monoclinic BiCa2MnO6 (C2/m) was studied in r2SCAN+U, where its m_e* along b equals 0.95 m0, its electron effective mass at 11° from [10−1] equals 1.1 m0 and its electron effective mass at 24° from [101] equals 1.2 m0.